Calculated properties

Au5Ag (Cmmm), Mg substituting for Ag, 1 in 6 by DFT (r2SCAN) (remark: doubtful) => substitution energy -1.38 eV
YSc7N8 (Fm-3m), Y_Sc^{0} center (site 1 of 2), 32-atom supercell, referenced to the pure elements by PET-OMat-S (machine-learned potential) => formation energy 0.72 eV
M'-LuTaO4, Sr_Lu center, 1 out of 4 by hybrid DFT (HSE06) (remark: doubtful: it includes the strain energy of another functional's geometry) => substitution energy 5.34 eV
MgHgTe2 (Pmn21) by DFT (r2SCAN) => formation energy -0.62 eV/atom
HfTiNi2 (P21/m), (100) surface, 9.5 Å film by r²SCAN+rVV10 => density of states within about 0.2 eV of the Fermi level 0.652 states/eV per atom
ScZr2Bi (Cmcm), (110) surface plane, d_slab = 8.3 Å by DFT (r2SCAN) => surface energy 1.62 J/m2
Ru2Rh2NiAl5 (P4mm), (110) surface plane, d_slab = 4.2 Å by hybrid DFT (HSE06) (remark: doubtful: it includes the strain energy of another functional's geometry) => surface energy 2.41 J/m2
Si7CGe6 (R3), B_Si center (site 2 of 3), 1 out of 14 by DFT-LDA (remark: doubtful: it includes the strain energy of another functional's geometry) => substitution energy 1.10 eV